DFT results

Compound, Symmetry, Case, Method, Remark, Result
hexagonal YGaO₃, "P6₃cm, hexagonal", "Cu atom occupying a Ga lattice site, 1 of 6 replaced", optPBE-vdW, -, substitution energy 3.79 eV
WIrRh, "P2₁/m, monoclinic", "(010) surface, 8.7 Å thick", r2SCAN+SOC, -, density of states N(E) averaged over approximately EF ± 0.2 eV 1.004 states/eV per atom
TiCrC₂, "P6₃/mmc, hexagonal", "neutral Cr vacancy, 32 atoms per supercell", DFT-PBEsol, -, density of states N(E) averaged over approximately EF ± 0.4 eV 0.415 states/eV per atom
KYIn2Cl6, R3, "Ti substituting for Y, 1 in 4", DFT-HSE06, -, calculated energy separation between the highest filled and lowest empty states 2.631 eV; net spin magnetization integrated over the cell 1 μ_B; largest local spin magnetic moment μ_spin 0.895 μ_B
delafossite PdCoO₂, "R3̄m, rhombohedral", "As atom occupying an O lattice site, 1 of 14 replaced", DFT-HSE06, doubtful, density of states N(E) averaged over approximately EF ± 0.4 eV 0.107 states/eV per atom
Sc2Se, P-3m1, "neutral Sc vacancy, 27-atom cell, Se-rich", DFT-HSE06, doubtful: it includes the strain energy of another functional's geometry, energy of formation -0.11 eV
Heusler MnCo2Si, Fm-3m, "Au substituting for Mn, 1 in 8", r2SCAN+rVV10, -, substitution energy 2.86 eV
Ni₆Ga₈Al, "R3̄, rhombohedral", -, r2SCAN+rVV10, -, density of states N(E) averaged over approximately EF ± 0.4 eV 0.262 states/eV per atom
ordered Hf₀.₅Zr₀.₅N, "P6̄m2, hexagonal", "Ta atom occupying a Hf lattice site, Ta doping level: 25%", DFT-r2SCAN, -, density of states N(E) averaged over approximately EF ± 0.4 eV 0.279 states/eV per atom
CaGeO₃ perovskite, "Pnma, orthorhombic", "(100) surface, 10.6 Å thick", vdW-DF3-opt2, doubtful: it includes the strain energy of another functional's geometry, surface energy 1.35 J/m²
VTaC₂, "P3, trigonal", "neutral native C interstitial, 36 atoms per supercell, pure elements as reference", DFT-PBEsol, -, energy of formation -0.43 eV
NaCl-type LuSe, -, -, r2SCAN+D4+SOC, -, calculated bandgap energy 0.00 eV
Nb₂CoAl₃, "P6₃/mmc, hexagonal", "(101̄0) surface, 8.9 Å thick", DFT-HSE06, doubtful: it includes the strain energy of another functional's geometry, surface energy 2.07 J/m²
RuNi₂Cu₂Al₅, -, "(110)-cut slab, thickness ≈ 8 Å, indices referred to the ordered cell, In substituted for the outermost Al", DFT-HSE06, -, workfunction 4.20 eV
TiNbPd₁₄, "Cmmm, orthorhombic", -, DFT-PBEsol, -, maximum zone-centre phonon frequency ω_max of the modelled cell 240.1 cm-1; mixing enthalpy with respect to I4/mmm TiPd₇ and I4/mmm NbPd₇ -2.948 meV atom⁻¹
Au₆Ag₂Zn₃, "C2/m, monoclinic", "(100) surface, 13.9 Å thick", SG4, -, density of states N(E) averaged over approximately EF ± 0.2 eV 0.322 states/eV per atom